CdAg2SiTe3S(221) surface (Cm, #8) was studied in r²SCAN, where its specific surface energy equals 0.29 J m-2.

Within r²SCAN, holmium niobium silicide (Ho2Nb3Si4) (Pnma, #62) is found to have a ΔH_f of -0.89 eV/atom.